Calculated properties

We ran r2SCAN-D4//ωB97X-D3(BJ) on the gas-phase ion-pair formation e⁻ + GaMe2(OiPr) → GaMe(OiPr)⁺ + CH3⁻ + e⁻ (remark: not checked against measurements) and found that its thermodynamic threshold energy at 0 K is 9.46 eV.